Simulation summary

Crystal	Space group	Case	Theory	Remark	Result
CdMgTe2	Pmc21	interstitial cadmium (Cd_i)	r2SCAN+rVV10 with HSE06 band edges	further charges may be stable	transition level above valence band (+2/+1) 0.95 eV; transition level below conduction band (+2/+1) 1.46 eV; transition level above valence band (+1/0) 1.39 eV; transition level below conduction band (+1/0) 1.03 eV
LiBa2ReN4	P21/m	interstitial Re	HSE	-	transition level above valence band (+1/0) 1.89 eV; transition level below conduction band (+1/0) 0.93 eV
h-BN	-	boron–carbon complex (B_N–C_N)	HSE	B_N–C_N(+3) may not be converged	transition level above valence band (+3/+1) 0.06 eV; transition level below conduction band (+3/+1) 5.49 eV
Cl6Cs2ErNa	Fm-3m	zirconium atom occupying an erbium lattice site (Zr_Er)	HSE	further charges may be stable; 4f levels left out	transition level above valence band (+1/0) 4.10 eV; transition level below conduction band (+1/0) 2.61 eV; transition level above valence band (0/-1) 5.67 eV; transition level below conduction band (0/-1) 1.04 eV
4H-CSi	-	aluminum–beryllium complex (Al_Si–Be_Si)	HSE	Al_Si–Be_Si(+1) may not be converged; at or just beyond a band edge in HSE06	transition level above valence band (+1/0) -0.07 eV; transition level below conduction band (+1/0) 3.21 eV
rutile GeO2	P42/mnm	antimony–vacancy complex (Sb_Ge–V_Ge)	PBE0	the host may rearrange around Sb_Ge–v_Ge(+1); the host may rearrange around Sb_Ge–v_Ge(0)	transition level above valence band (+1/0) 1.67 eV
B2MgO6Sn	R-3	antimony atom occupying a tin lattice site (Sb_Sn)	r2SCAN with HSE06 band edges	-	transition level above valence band (+1/-1) 4.05 eV; transition level below conduction band (+1/-1) 1.79 eV
RbSmO2	R-3m	Mg on Sm's site	HSE	4f levels left out	transition level above valence band (+2/+1) 0.75 eV; transition level below conduction band (+2/+1) 4.18 eV; transition level above valence band (+1/-1) 1.13 eV; transition level below conduction band (+1/-1) 3.80 eV
P2S6Sr2	P21/c	missing strontium atom (V_Sr)	r2SCAN with HSE06 band edges	further charges may be stable	transition level above valence band (+1/-2) 0.75 eV; transition level below conduction band (+1/-2) 3.52 eV
langasite-type Al3Ca3NbO14Si2	-	missing oxygen atom (V_O), Wyckoff position 2d (1/3, 2/3, 0.78)	r2SCAN with HSE06 band edges	further charges may be stable	transition level above valence band (+2/0) 3.91 eV; transition level below conduction band (+2/0) 1.68 eV
ZnTiF6	R-3	Al on Ti's site	r2SCAN with HSE06 band edges	further charges may be stable	transition level above valence band (0/-1) 2.31 eV; transition level below conduction band (0/-1) 4.23 eV
AlIn3Sb4	P-43m	interstitial antimony (Sb_i)	HSE	-	transition level above valence band (+1/0) 0.67 eV; transition level below conduction band (+1/0) 0.17 eV
BPS4	I222	silicon atom occupying a boron lattice site (Si_B)	HSE	-	transition level above valence band (+1/0) 2.23 eV; transition level below conduction band (+1/0) 0.86 eV; transition level above valence band (0/-1) 2.26 eV; transition level below conduction band (0/-1) 0.82 eV
orthorhombic MgN2Si	Pna21	missing magnesium atom (V_Mg)	HSE	further charges may be stable	transition level above valence band (-1/-2) 1.71 eV; transition level below conduction band (-1/-2) 3.82 eV
alpha-quartz O2Si	-	carbon–hafnium complex (C_O–Hf_Si)	PBE0	C_O–Hf_Si(+1) may not be converged; the host may rearrange around C_O–Hf_Si(+1)	transition level above valence band (+1/0) 3.49 eV
HfZrO4	Pc	Al on Hf's site next to Sr on Hf's site, an ordered alloy	r²SCAN	the host may rearrange around Al_Hf–Sr_Hf(0); the host may rearrange around Al_Hf–Sr_Hf(-1)	transition level above valence band (0/-1) 0.15 eV